Ni₂Mn₅O₁₂ (nickel manganese oxide) in P1̄, triclinic by PBE → decomposition energy (negative if stable) 28 meV per atom
MnTi2O4 in I41/a by r2SCAN+U → decomposition energy (negative if stable) -6 meV per atom